r2SCAN+rVV10 predicts that In<sub>4</sub>Se<sub>3</sub>S<sub>2</sub> (C2/m, no. 12) has a mass per unit volume of 5.76 g/cm³, an energy above the lowest-energy combination of other phases of 57 meV/atom, an E<sub>coh</sub> of 3.41 eV per atom and a DOS at E<sub>F</sub> of 0.22 per eV per atom.